DFT results

| compound | case | theory | remark | result |
|---|---|---|---|---|
| single-silanol-terminated (101) surface of α-cristobalite SiO₂ with a hydroxyl density of 4.9 nm⁻² | etch step (*O)GeF3 + HF(g) → *OH + GeF4(g) (HF breaking the last Ge-O back bond; once the site has reacted with 2 HF; Ge in place of the reacting Si atom; the site also has a dative bond to *OH), periodic slab with a lateral area of 1.63 nm² | r²SCAN+rVV10 | the reference surface relaxed to a lower form | highest occupied level of the slab relative to the vacuum level before reaction -8.26 eV; energy of the lowest unoccupied state of the initial slab, referenced to vacuum -2.40 eV; vacuum-referenced energy of the slab's highest occupied state after reaction and desorption of any volatile product -8.02 eV; lowest unoccupied energy level of the slab relative to vacuum after the reaction step and removal of any gaseous product -1.41 eV |
| Si(110) surface with each topmost Si atom bonded to one H atom | etch step Cl2(g) → Cl (on a further Si) + Cl (on the site's own Si and its neighbour H), with the surface's Si-H (the named bond) parted (the first reaction of Cl2 near the Si-H end group's bond of (*Si)(*SiH)2SiH), periodic slab with a lateral area of 1.25 nm² | r²SCAN+rVV10 | its k-points omit Γ, so the gap may be too wide | highest occupied level of the slab relative to the vacuum level before reaction -5.31 eV; energy of the lowest unoccupied state of the initial slab, referenced to vacuum -3.23 eV |
| a-Si₃N₄ (4.3 F nm⁻², 4.3 NH nm⁻²) | etch step (*N)2SiF2 + HF(g) + HF(g) → (*N)SiF3 + *NH + HF(g) (HF breaking the Si-N back bond, with a second HF as the proton's relay; once the site has reacted with 1 HF), reacting Si: initial d(Si-F) = 1.58, 1.58 Å, d(Si-N) = 1.72, 1.74 Å, 1.72 Å bond broken, 1.16 nm² supercell | r²SCAN+rVV10 | one patch of a glass that a learned potential made; one site of one small amorphous model; the surface is metastable, as it has a lower form | highest occupied level of the slab relative to the vacuum level before reaction -6.28 eV; energy of the lowest unoccupied state of the initial slab, referenced to vacuum -2.10 eV |